Computed values

Task: estimate the BEEF-vdW result for PdHgIn₄ (Imma).
Answer: near-Fermi-level density of states (DOS, window half-width ≈ 0.4 eV) 0.363 states/eV per atom

Task: estimate the PBEsol result for V₂Co₄PtGeSi₄ (I4mm) (at p = 5 GPa).
Answer: near-Fermi-level density of states (DOS, window half-width ≈ 0.4 eV) 0.670 states/eV per atom and maximum atom-resolved spin moment 0.000 μB

Q: What does LDA give for FeBi₂ (I4/mcm) (↑↑↓↓ spin order)?
A: The near-Fermi-level density of states (DOS, window half-width ≈ 0.4 eV) is 1.072 states/eV per atom and the maximum atom-resolved spin moment is 2.316 μB.

Q: What does LDA give for BaCrS₂ (P4/nmm) (parallel spin configuration)?
A: The near-Fermi-level density of states (DOS, window half-width ≈ 0.4 eV) is 0.343 states/eV per atom, the spin polarization near EF is 17.30 % and the maximum atom-resolved spin moment is 2.981 μB.

Q: What does EV93 give for Sr₆ZnAl (Cmmm)?
A: The near-Fermi-level density of states (DOS, window half-width ≈ 0.4 eV) is 0.973 states/eV per atom.

Task: estimate the PBEsol result for IrNi₁₁ (P6̄2m).
Answer: near-Fermi-level density of states (DOS, window half-width ≈ 0.4 eV) 1.535 states/eV per atom, spin polarization near EF -60.19 % and maximum atom-resolved spin moment 0.733 μB

Q: What does LDA give for TaW3Se8 (P-6m2) (-0.8% biaxial strain in the (0001) plane)?
A: The near-Fermi-level density of states (DOS, window half-width ≈ 0.4 eV) is 0.220 states/eV per atom.

Task: estimate the r²SCAN result for ordered Sc₂Te₀.₇₅Se₀.₂₅ (Amm2).
Answer: near-Fermi-level density of states (DOS, window half-width ≈ 0.4 eV) 0.821 states/eV per atom

Q: What does r2SCAN+D3(BJ) give for SbTeSe4 (C2/c) (+1.5% biaxial strain in the (001) plane, other dimensions held)?
A: The near-Fermi-level density of states (DOS, window half-width ≈ 0.4 eV) is 0.370 states/eV per atom, the total energy per atom referenced to zero strain is 3.789 meV atom⁻¹ and the average in-plane stress (tensile positive) is 1.510 GPa.

Task: estimate the LDA result for V₂MoO₈ (C2/m) (at p = 2 GPa).
Answer: near-Fermi-level density of states (DOS, window half-width ≈ 0.4 eV) 0.172 states/eV per atom

Task: estimate the LDA result for MnZn₁₂ (Im3̄) (lattice parameters set to MnAl₁₂ values).
Answer: near-Fermi-level density of states (DOS, window half-width ≈ 0.4 eV) 0.437 states/eV per atom, spin polarization near EF -10.06 % and maximum atom-resolved spin moment 2.695 μB

Q: What does TM give for Bi₅SiS₅ (C2/m)?
A: The near-Fermi-level density of states (DOS, window half-width ≈ 0.4 eV) is 0.362 states/eV per atom.

Task: estimate the OFR2 result for Cr3MnSe8 (R-3m).
Answer: near-Fermi-level density of states (DOS, window half-width ≈ 0.4 eV) 0.514 states/eV per atom, spin polarization near EF 61.48 % and maximum atom-resolved spin moment 3.095 μB

Task: estimate the r2SCAN+rVV10 result for URuB₄ (Cmmm) (+3% strain applied along the [001] axis).
Answer: near-Fermi-level density of states (DOS, window half-width ≈ 0.4 eV) 0.857 states/eV per atom, total energy per atom referenced to zero strain 10.11 meV atom⁻¹ and σ (uniaxial, tension positive) 10.58 GPa

Q: What does SOGGA give for La₂FePdGe₄ (Amm2) (ferromagnetic order)?
A: The near-Fermi-level density of states (DOS, window half-width ≈ 0.4 eV) is 0.738 states/eV per atom, the spin polarization near EF is -32.33 % and the maximum atom-resolved spin moment is 1.547 μB.

Q: What does r²SCAN give for LaCo₂P (Cmmm) (ferromagnetic order)?
A: The near-Fermi-level density of states (DOS, window half-width ≈ 0.4 eV) is 0.673 states/eV per atom, the spin polarization near EF is -1.52 % and the maximum atom-resolved spin moment is 0.707 μB.

Q: What does optB86b-vdW give for PtV2SnS8 (P2/m)?
A: The near-Fermi-level density of states (DOS, window half-width ≈ 0.4 eV) is 0.549 states/eV per atom, the spin polarization near EF is 55.64 % and the maximum atom-resolved spin moment is 1.144 μB.

Task: estimate the rVV10 result for ordered Hf₀.₅Ti₀.₅Te₂ (P2/m).
Answer: near-Fermi-level density of states (DOS, window half-width ≈ 0.4 eV) 0.485 states/eV per atom

Q: What does HSE06 give for Ti₄Ir₂Si₃Ge (Immm)?
A: The near-Fermi-level density of states (DOS, window half-width ≈ 0.4 eV) is 0.307 states/eV per atom.

Q: What does r²SCAN give for YSc₃Pd₈Cu₄ (Immm) (+1.5% strain applied along the [001] axis)?
A: The near-Fermi-level density of states (DOS, window half-width ≈ 0.4 eV) is 0.301 states/eV per atom, the total energy per atom referenced to zero strain is 1.254 meV atom⁻¹ and the σ (uniaxial, tension positive) is 1.782 GPa.

Task: estimate the r²SCAN result for ordered Ca₄Mg₂.₅Zn₀.₅ (Cmmm).
Answer: near-Fermi-level density of states (DOS, window half-width ≈ 0.4 eV) 0.733 states/eV per atom

Q: What does PBEsol+D3(BJ) give for ZnPbHg6Te8 (Pm)?
A: The near-Fermi-level density of states (DOS, window half-width ≈ 0.4 eV) is 0.130 states/eV per atom.

Task: estimate the LDA result for ScICl (P1) (remark: doubtful: the average over energy may be far from the value at the Fermi level itself, and can even change the other way).
Answer: near-Fermi-level density of states (DOS, window half-width ≈ 0.4 eV) 0.690 states/eV per atom

Task: estimate the r2SCAN-L result for FeZn₃O₄ (Amm2) (parallel spin configuration).
Answer: near-Fermi-level density of states (DOS, window half-width ≈ 0.4 eV) 0.190 states/eV per atom, spin polarization near EF -85.10 % and maximum atom-resolved spin moment 3.552 μB

Q: What does PBEsol give for Ru₂CuAl₆ (C2/m) (ordered C2/m structure)?
A: The near-Fermi-level density of states (DOS, window half-width ≈ 0.4 eV) is 0.468 states/eV per atom, the Voigt–Reuss–Hill shear modulus is 40.62 GPa, the E_Hill is 109.1 GPa, the maximum phonon frequency at Γ (simulation cell) is 332.9 cm⁻¹, the energy relative to the Immm ordering is -1.668 meV atom⁻¹ and the Hill-averaged Poisson ratio is 0.343.

Task: estimate the TM result for ReWMo₂Se₈ (Imm2).
Answer: near-Fermi-level density of states (DOS, window half-width ≈ 0.4 eV) 0.235 states/eV per atom

Q: What does r2SCAN+SOC give for MgCdSc₃Ag (I4/mmm) ((110) plane strained biaxially by -2%)?
A: The near-Fermi-level density of states (DOS, window half-width ≈ 0.4 eV) is 0.866 states/eV per atom.

Q: What does PBEsol give for Ag₂SnBiTe₄ (Cmmm)?
A: The near-Fermi-level density of states (DOS, window half-width ≈ 0.4 eV) is 0.439 states/eV per atom and the energy relative to the P2/m ordering is 79.99 meV atom⁻¹.

Task: estimate the SCAN result for HfW₄Si₃C₈ (P3m1).
Answer: near-Fermi-level density of states (DOS, window half-width ≈ 0.4 eV) 0.402 states/eV per atom

Q: What does GAM give for ordered Fe₇Al₀.₅Ga₀.₅ (Cmmm)?
A: The near-Fermi-level density of states (DOS, window half-width ≈ 0.4 eV) is 0.705 states/eV per atom, the spin polarization near EF is -48.88 % and the maximum atom-resolved spin moment is 2.642 μB.

Q: What does LDA give for CdCoF₅ (Immm) (spins antiparallel between neighbouring (001) planes)?
A: The near-Fermi-level density of states (DOS, window half-width ≈ 0.4 eV) is 0.573 states/eV per atom and the maximum atom-resolved spin moment is 2.891 μB.

Q: What does PBEsol give for Ga₂Al₄N₃As₃ (P3m1) (+0.8% strain applied along the [11̄00] axis)?
A: The near-Fermi-level density of states (DOS, window half-width ≈ 0.4 eV) is 0.105 states/eV per atom, the total energy per atom referenced to zero strain is 0.325 meV atom⁻¹ and the σ (uniaxial, tension positive) is 0.846 GPa.